| compound | system | method | remark | result |
|---|---|---|---|---|
| gas-phase reaction SnCl2(C2H4) → SnCl2 + C2H4 | - | CCSD(T)//PBE0-D3(BJ) | not checked against measurements; a ligand is only loosely held | bond dissociation enthalpy (BDE) at 298 K 28.5 kJ mol⁻¹ |
| the reaction MoCl2* → MoCl* + Cl* on Mo/N-terminated β-Mo2N(001) | - | rev-vdW-DF2 | this method puts whole depositions too far uphill | energy change of the surface reaction, each species adsorbed on its own 0.31 eV |
| adlayer of Me-amd on Si-terminated MnP-type RhSi(011) (axes b < a < c) | 1.58 nm² cell, Me-amd: N,N'-dimethylacetamidinate | rev-vdW-DF2 | - | Φ at 2.5 adsorbates per nm² 2.70 eV; average net Bader charge on each adsorbate at 2.5 nm^-2 -0.71 e; Φ at 3.2 adsorbates per nm² 2.25 eV; average net Bader charge on each adsorbate at 3.2 nm^-2 -0.85 e; Φ at 3.8 adsorbates per nm² 3.17 eV; average net Bader charge on each adsorbate at 3.8 nm^-2 -0.80 e |
| gas-phase ligand-exchange intermediate (reactants TaI₅ + BH₃, products TaHI₄ + BH₂I) | singlet state, old and new bonds both present | PBE0-D3(BJ)//ωB97X-D3(BJ) | not checked against measurements | enthalpy relative to the separated reactants at 298 K -95.0 kJ mol⁻¹ |
| CH₃C(O)₂CHC(CH₃)O on the (211) surface of iridium | - | r²SCAN+rVV10//rev-vdW-DF2 | the same calculation in rev-vdW-DF2 missed its lab check | formation energy relative to CH₄(g), H₂O(g) and H₂(g) 4.53 eV |
| otherwise H-covered Ge(110) | reaction Ge2H6(g) → GeH3* + GeH3* (dissociative adsorption) at two bonded surface atoms (bare Ge and bare Ge), 1.36 nm² cell | RPBE//r²SCAN+rVV10 | r2SCAN+rVV10 missed its lab check on barriers | E_a from the adsorbed state 0.90 eV; apparent activation energy (TS relative to the separated reactants) 1.11 eV; overall barrier height, largest energy difference between any state and a later, higher one 1.11 eV |
| clean Si(001) 2×1 | reaction AsH3(g) → AsH2* + H* (dissociative adsorption) at facing atoms of two dimer rows (bare Si and bare Si), slab model with a 2.36 nm² lateral cell | rev-vdW-DF2//r²SCAN+rVV10 | not checked against measurements; a state with two lone dangling bonds may have a lower, spin-polarized form | energy of reaction, from isolated reactants to product -1.87 eV |
| single Au adatom on a pseudomorphic Au bilayer on the Ru(0001) surface | - | transition-state theory on RPBE | not checked against measurements; the adatom is metastable, as it's lower once it enters or rearranges the surface; the added element's arrangement is assumed; the prefactor is assumed, and may be tenfold off | site-to-site jump frequency per path along the easiest direction at 25 °C 2.3e+10 s⁻¹; site-to-site jump frequency per path along the easiest direction at 100 °C 8.8e+10 s⁻¹; site-to-site jump frequency per path along the easiest direction at 250 °C 4.5e+11 s⁻¹ |